Simulation summary

Compound & System & Theory & Remark & Harmonic wavenumber (64-site cell, one k-point) [cm-1] \\
\hline
diamond cubic elemental silicon & complex of substitutional carbon and a nickel interstitial (C_Si–Ni_i), charge 0, Cs symmetry, local vibrational mode: the 2nd highest of 3 found about its light atoms & HSE06 at r2SCAN's lattice & further local modes may be missing & 594 \\